DFT results

[DFT (PBEsol)] tetragonal AlGaHgSe₄ [#82]: heat of formation = -0.58 eV per atom
[DFT (PBEsol)] HfWTi2O8 [Pm], -0.5% biaxial strain in the (001) plane (remark: doubtful): density of electronic states g(E) within roughly 0.4 eV on either side of the Fermi level = 0.412 states/eV per atom
[r2SCAN+rVV10] cubic Ag₂CoSb [#225] (remark: not the ground state): density of electronic states g(E) within roughly 0.2 eV on either side of the Fermi level = 0.248 states/eV per atom, average electron speed at the Fermi level = 5.473 10⁵ m/s, spin polarization around the Fermi energy = 12.20 %, largest on-site spin moment = 1.954 μB
[r2SCAN+rVV10] NaCl-type tin antimonide: average electron speed at the Fermi level = 14.31 10⁵ m/s, G_H = 31.32 GPa, VRH Young's modulus = 80.29 GPa, stiffness matrix element C11 = 137.8 GPa, stiffness matrix element C12 = 23.00 GPa, stiffness matrix element C44 = 20.38 GPa